{"formula": "Co(tmeda)(CH3)Cl adsorbed on Co(0001)", "case": "tmeda: tetramethylethylenediamine", "xc": "rev-vdW-DF2", "remark": "some starts fell apart, so it may be short-lived", "shortest bond from adsorbate C to surface Co [Å]": 2.19}